Simulation summary

* La2Sc2Sb2P (I4/mmm), (100) surface, 7.2 Å film: PBEsol work function φ 3.35 eV
* Li2HfF6 (P-31m), neutral F vacancy, 27-atom cell: HSE06 calculated largest eigenvalue gap in the neighborhood of the Fermi level 6.583 eV, calculated electronic gap between occupied and empty levels 1.868 eV, total spin magnetic moment of the cell 1 μB, maximum site-projected spin moment 0.106 μB
* Ti₆Pb₂O (P3̄m1), Ge on the Pb site, 1 of 6 replaced: TM (remark: doubtful: it includes the strain energy of another functional's geometry) substitutional energy -1.16 eV
* bcc Fe (Im3̄m): r2SCAN total magnetic moment per atom 2.65 μB/atom; vs measured: saturation moment per atom 2.2 μB (bcc, 0 K)
* alpha-Cu₃V₂O₈ (P1̄), B on the Cu site (5-fold site), 1 of 6 replaced: r2SCAN+D3(BJ)-ATM substitutional energy -2.96 eV
* stannite-type Cu₂ZnGeTe₄, Mn on the Ge site, 1 of 4 replaced: r2SCAN substitutional energy -0.60 eV
* ordered YAgSe₀.₇₅S₀.₂₅Te (Pm): HSE06 calculated density 6.044 g cm⁻³, average nearest-neighbour interatomic distance 2.808 angstrom, a-axis lattice constant 7.973 angstrom, cell length b 4.591 angstrom, lattice constant c 12.05 angstrom, ∠(a, c) of the conventional cell 102.8 °
* Ni₄Cu₃Al (I4/mmm): PBEsol formation enthalpy -0.18 eV per atom
* (101̄0)-oriented HfAuAl surface (P6̄2m), film thickness 11.7 Å: HSE06 (remark: doubtful: it includes the strain energy of another functional's geometry) γ_surf 2.15 J/m²
* Au3In2Bi2 (C2/m), (001) surface, 17.2 Å film: r2SCAN γ_surf 0.24 J/m²
* ScFe₆Ge₄ (R3̄m), Al on the Ge site (10-fold site), 1 of 16 replaced: r2SCAN (remark: not the ground state) a-axis lattice constant 5.088 angstrom, lattice constant c 20.17 angstrom, average bond length at the dopant site (10 nearest neighbors) 2.584 angstrom, change in average atomic volume -0.043 %
* PdNi₂B (Cmcm): HSE06 (remark: doubtful: it includes the strain energy of another functional's geometry) formation enthalpy -0.19 eV per atom